Computed values

monoclinic Rh₂ScNa₃O₆ in C2/m, no. 12 by r2SCAN → energy offset between the first and second valence bands 0.02 eV
rhombohedral sodium hexachloropalladate(IV) in R-3, no. 148 by r2SCAN+rVV10 → energy offset between the first and second valence bands 0.03 eV
monoclinic RbTeSe in C2, no. 5 by r2SCAN+rVV10 → energy offset between the first and second valence bands 0.15 eV
LaZn3As3 in Pnma by r2SCAN → energy offset between the first and second valence bands 0.01 eV